crystal	symmetry	method	atomic volume [A^3/atom]
Cu6 Ge1 In1	P4/mmm	HISS	13.4